Calculated properties

Calculations on rhombohedral AuCu6 in R-3m, No. 166 with GFN1-xTB (tight binding) yield a volume of 15 Å³/atom. Calculations on SrLaGaO4 in I4mm (-1.5% biaxial strain in the (100) plane, other dimensions held) with GGA-PBEsol yield an energy relative to the unstrained cell of 7.546 meV/atom and a mean in-plane stress, positive in tension of -6.008 GPa.